Simulation summary

beta-Si3N4 (space group P63/m), Si on N's site next to interstitial H, in its lowest form at each charge | r2SCAN (remark: not checked against measurements) | relaxation volume ΔV_rel of the 0 charge state: 15.5 Å3 | dE_f/dε for biaxial strain in the (001) plane, tension positive, q = 0: -351 meV/% | rate of change of the formation energy with uniaxial-stress tensile strain along [100], q = 0, lowest value over orientations: -216 meV/% | rate of change of the formation energy with uniaxial-stress tensile strain along [100], q = 0, highest value over orientations: 38 meV/%
MoSi2 (molybdenum silicide) (space group I4/mmm), Ga_Mo defect | r2SCAN | relaxation volume V_rel calculated with a supercell of 225 lattice sites: 4.8 Å3 | nearest defect atom–Si distance: 2.67 Å | Bader charge on the Ga point-defect atom: 0.33 e
beta-Ga2O3, nearest-neighbor F_O–Mg_Ga pair, minimum-energy configuration at every charge state | DD-r²SCAN (remark: not checked against measurements) | relaxation volume in charge state +1 with the Fermi level at the valence band maximum: 4.7 Å3 | relaxation volume in charge state +1 with the Fermi level at the conduction band minimum: 11.9 Å3
4H-SiC (space group P6_3mc), nearest-neighbor B_Si–V_C pair, minimum-energy configuration at every charge state | r2SCAN (remark: not checked against measurements) | relaxation volume ΔV_rel of the 0 charge state: -6.3 Å3 | dE_f/dε for biaxial strain in the (001) plane, tension positive, q = 0: 224 meV/% | rate of change of the formation energy with uniaxial-stress tensile strain along [100], q = 0, lowest value over orientations: 31 meV/% | rate of change of the formation energy with uniaxial-stress tensile strain along [100], q = 0, highest value over orientations: 206 meV/%
HfO2 (hafnium oxide) (space group Pca2_1), nearest-neighbor H_i–H_i pair, minimum-energy configuration at every charge state | DD-r²SCAN (remark: not checked against measurements) | relaxation volume ΔV_rel of the 0 charge state: 5.3 Å3 | dE_f/dε for biaxial strain in the (001) plane, tension positive, q = 0: -126 meV/% | ∂E_form/∂ε for [100] uniaxial loading with free lateral relaxation, tensile strain positive, charge 0: -32 meV/%
NiSi (space group Pnma), Fe on Ni's site | r2SCAN | relaxation volume V_rel calculated with a supercell of 192 lattice sites: -0.8 Å3 | nearest defect atom–Si distance: 2.23 Å | Bader charge on the Fe point-defect atom: -0.46 e
zinc-blende SiGe (space group F-43m), B on Si's site next to a vacancy of Si, an ordered alloy, in its lowest form at each charge | HSE06 (remark: the spin is unsure; not checked against measurements) | relaxation volume in charge state -1 with the Fermi level at the valence band maximum: -25.3 Å3 | relaxation volume in charge state -1 with the Fermi level at the conduction band minimum: -22.5 Å3 | min. slope of formation energy vs. (001) biaxial tensile strain across orientational variants of the defect, q = -1, E_F = VBM: 154 meV/% | largest (most positive) strain derivative of the formation energy among defect orientations, (001) biaxial tension, charge state -1, Fermi level at the valence band maximum: 183 meV/% | strain sensitivity of the defect formation energy under [110] uniaxial tensile stress, signed minimum over orientations (q = -1, Fermi level at VBM): 72 meV/% | upper limit over orientations of the formation energy vs. tensile strain slope, uniaxial stress along [110], charge -1, Fermi energy at the valence band edge: 92 meV/%
corundum (Al2O3), Zn_i defect, most stable configuration on the diffusion path | PBEsol (remark: a rival form or path lies close; not checked against measurements) | relaxation volume in charge state +2 with the Fermi level at the valence band maximum: 12.6 Å3 | relaxation volume in charge state +2 with the Fermi level at the conduction band minimum: 29.0 Å3